First-principles data

With GGA-PBE, we obtain for FePtPdNi (space group Cmmm) (+0.75% biaxial strain in the (001) plane) a density of states N(E) averaged over approximately EF ± 0.2 eV of 1.014 states/eV per atom, a spin polarization P close to the Fermi level of -51.31 %, a largest single-site spin moment (m_max) of 3.044 μB, a total energy per atom referenced to zero strain of 1.414 meV/atom and a mean biaxial stress (tension positive) of 2.471 GPa.
Calculations on an atomically thin sheet of HfTaS2Te2 (biaxially strained in plane by +1%) with r²SCAN yield a density of states N(E) averaged over approximately EF ± 0.2 eV of 0.468 states/eV per atom, a total energy per atom referenced to zero strain of 1.779 meV/atom and a mean normal membrane stress (tension positive) of 0.848 N/m.
Calculations on copper monotelluride (space group No. 216) with GGA-PBEsol yield a density of states N(E) averaged over approximately EF ± 0.2 eV of 0.718 states/eV per atom, a ⟨vF⟩ of 6.431 10⁵ m/s, a G_VRH of 6.79 GPa, a Hill Young's modulus EH of 19.69 GPa, an elastic tensor component C11 of 69.52 GPa and an elastic tensor component C12 of 63.52 GPa.
With WC, we obtain for ordered Ta0.5Nb0.5Co3 (space group No. 123) (+1.5% strain applied along the [001] axis) a density of states N(E) averaged over approximately EF ± 0.2 eV of 0.967 states/eV per atom.
With r²SCAN, we obtain for Li2MgPb (space group Fm-3m) a density of states N(E) averaged over approximately EF ± 0.2 eV of 0.224 states/eV per atom and a ⟨vF⟩ of 8.776 10⁵ m/s.
Calculations on TiAs (space group P63/mmc) (+4.5% shear strain between [1-100] and [11-20]) with GGA-PBE yield a density of states N(E) averaged over approximately EF ± 0.2 eV of 0.431 states/eV per atom.
With GGA-PBE, we obtain for ZnCdTe2 (space group P4/mmm) a density of states N(E) averaged over approximately EF ± 0.2 eV of 0.503 states/eV per atom and a ⟨vF⟩ of 4.918 10⁵ m/s.
Calculations on an atomically thin sheet of ordered Ta0.5Nb0.5SSe (uniaxial Δa/a0 = +1%, with a the shortest lattice vector) with GGA-PBE yield a density of states N(E) averaged over approximately EF ± 0.2 eV of 0.513 states/eV per atom.
With GGA-PBE, we obtain for Pt4TiSi3 (space group No. 6) ((010) plane strained biaxially by -2.4%, remaining dimensions unchanged) a density of states N(E) averaged over approximately EF ± 0.2 eV of 0.343 states/eV per atom.
Calculations on Au2CuSn (space group P-6m2) with MS2 yield a density of states N(E) averaged over approximately EF ± 0.2 eV of 0.347 states/eV per atom and a ⟨vF⟩ of 9.513 10⁵ m/s.
With optB88-vdW, we obtain for FeZn (space group Pm-3m) a density of states N(E) averaged over approximately EF ± 0.2 eV of 1.046 states/eV per atom, a ⟨vF⟩ of 3.041 10⁵ m/s, a spin polarization P close to the Fermi level of -50.48 % and a largest single-site spin moment (m_max) of 2.063 μB.
With WC, we obtain for Cu5NiSn2 (space group No. 38) (-3% biaxial strain parallel to (010)) a density of states N(E) averaged over approximately EF ± 0.2 eV of 0.386 states/eV per atom.
With optB88-vdW, we obtain for cubic titanium monoboride (keeping the TiC lattice) a density of states N(E) averaged over approximately EF ± 0.2 eV of 0.515 states/eV per atom and a ⟨vF⟩ of 6.385 10⁵ m/s.
With r2SCAN+rVV10, we obtain for Ag3AlO3 (space group R32) (remark: doubtful: the average over energy may be far from the value at the Fermi level itself, and can even change the other way) a density of states N(E) averaged over approximately EF ± 0.2 eV of 0.354 states/eV per atom.
With WC, we obtain for Nb3C2 (space group No. 194) a density of states N(E) averaged over approximately EF ± 0.2 eV of 0.658 states/eV per atom.
Calculations on ordered NaGaSe1.5Te0.5 (space group No. 160) with optB88-vdW yield a density of states N(E) averaged over approximately EF ± 0.2 eV of 0.911 states/eV per atom.
With revPBE, we obtain for ordered PtIrGe0.5Si1.5 (space group No. 6) a density of states N(E) averaged over approximately EF ± 0.2 eV of 0.149 states/eV per atom.
Calculations on Ti4HfCN4 (space group R3m) with GGA-PBE yield a density of states N(E) averaged over approximately EF ± 0.2 eV of 0.369 states/eV per atom.
Calculations on Au4SnSb (space group R3) (at 8 GPa) with GGA-PBEsol yield a density of states N(E) averaged over approximately EF ± 0.2 eV of 0.336 states/eV per atom.
With DFT-LDA, we obtain for LaCo2B2 (space group I4/mmm) (+1.6% biaxial strain in the (001) plane, other dimensions held) a density of states N(E) averaged over approximately EF ± 0.2 eV of 0.468 states/eV per atom, a total energy per atom referenced to zero strain of 8.465 meV/atom and a mean biaxial stress (tension positive) of 6.357 GPa.
Calculations on RuPt (space group No. 166) with TPSS yield a density of states N(E) averaged over approximately EF ± 0.2 eV of 1.415 states/eV per atom and a ⟨vF⟩ of 4.337 10⁵ m/s.
Calculations on ruthenium with DFT-LDA (remark: doubtful) yield a density of states N(E) averaged over approximately EF ± 0.2 eV of 0.805 states/eV per atom.
With r²SCAN, we obtain for FeB-type titanium monosilicide (-0.8% strain applied along the [010] axis) a density of states N(E) averaged over approximately EF ± 0.2 eV of 0.280 states/eV per atom, a total energy per atom referenced to zero strain of 0.755 meV/atom and a uniaxial normal stress (compression negative) of -1.817 GPa.
With GGA-PBE, we obtain for MgScCH (space group No. 123) a density of states N(E) averaged over approximately EF ± 0.2 eV of 0.138 states/eV per atom.